Computed values

Formula & Space group & System & Method & Remark & Result \\
\hline
In4 Sb3 Se1 & I-42m & neutral In on the Se site, 32-atom host supercell & DFT-LDA & - & N(E) within ~0.4 eV of E$_{F}$ 0.189 states/eV per atom \\
ordered HgSe$_{0.5}$Te$_{0.5}$ & R3m & neutral Se on the Hg site (next to 4 Te), 32-atom host supercell & r2SCAN0 & - & calculated max. energy gap near E$_{F}$ 1.086 eV; calculated E$_{gap}$ (HOMO-LUMO) 1.086 eV \\
marcasite-type ruthenium dinitride & - & - & DFT-LDA & doubtful: it includes the strain energy of another functional's geometry & ΔE$_{f}$ -0.09 eV per atom \\
Ru2Pt3 & R-3m & Pd substituting for Pt (next to 12 Pt), 1 in 21 & hybrid DFT (HSE06) & - & N(E) within ~0.4 eV of E$_{F}$ 0.819 states/eV per atom \\
Hg6 Mg4 Sb1 Te13 Zn4 & P1 & - & optB88-vdW & - & calculated max. energy gap near E$_{F}$ 0.432 eV; calculated E$_{gap}$ (HOMO-LUMO) 0.000 eV \\
barium zinc selenide BaZnSe$_{2}$ & P4$_{2}$/m & (101) slab, slab thickness = 8.5 Å & DFT (PBEsol) & - & calculated minimum direct band gap 2.284 eV \\
Li$_{2}$O (lithium oxide) & Pnma & Cd on the Li site (3-fold site), 1 out of 32 & r2SCAN+rVV10 & - & energy of substitution 5.01 eV \\
PtPd9Sn2 & P4/mmm & Sb substituting for Sn, 1 in 8 & DFT (r2SCAN) & - & a 3.999 Å; unit-cell parameter c 11.76 Å; average of the 12 shortest interatomic distances from the doping site 2.817 Å; volumetric strain based on volume per atom 0.098 % \\
intermetallic Au$_{5}$Ag$_{4}$ & I4/mmm & Cu on the Au site (next to 4 Ag and 8 Au), 1 out of 15 & DFT-LDA & - & N(E) within ~0.4 eV of E$_{F}$ 0.282 states/eV per atom \\
As2 Ga1 In6 P5 & Cm & Te on the As site (site 1 of 2), 1 out of 6 & hybrid DFT (HSE06) & - & calculated max. energy gap near E$_{F}$ 0.815 eV; calculated E$_{gap}$ (HOMO-LUMO) 0.000 eV \\
intermetallic TiRu$_{6}$Al$_{5}$ & Cmmm & (010) slab, slab thickness = 6.3 Å & hybrid DFT (HSE06) & doubtful: it includes the strain energy of another functional's geometry & surface formation energy 2.41 J/m² \\
BaScP & P4/nmm & - & TASK & - & N(E) within ~0.2 eV of E$_{F}$ 0.546 states/eV per atom \\
copper bismuth oxide CuBiO$_{3}$ & P2$_{1}$/c & (001) slab, slab thickness = 4.2 Å & MACE-MPA-0 (machine-learned potential) & - & surface formation energy 0.29 J/m² \\
Ba1 Mg1 S4 Si1 & P2$_{1}$/m & neutral Mg monovacancy, 28-atom host supercell & DD-r2SCANH & - & calculated max. energy gap near E$_{F}$ 4.099 eV; calculated E$_{gap}$ (HOMO-LUMO) 4.099 eV \\
In1 P1 S2 Se2 & C2 & (100) slab, slab thickness = 14.7 Å & hybrid DFT (HSE06) & - & ionization potential (IP) 6.55 eV \\
RhPtNiAl3 & P4mm & (110) surface, 4.1 Å film & DFT (r2SCAN) & - & average distance from each atom to its closest neighbor 2.508 Å; slab thickness d between the centres of the outermost atoms 2.144 Å; closest atom–atom distance 2.452 Å \\